Calculated properties

With GGA-PBE, we obtain for TaNb5N6 [Pmm2] a largest Ta–ligand distance in the first coordination shell of 2.229 Å.
With GGA-PBEsol, we obtain for Ir3Ge7-type Mo3Sb7 (under uniaxial strain of +1.5% in the [111] direction) a mean atomic volume of 21.9 Å³ per atom.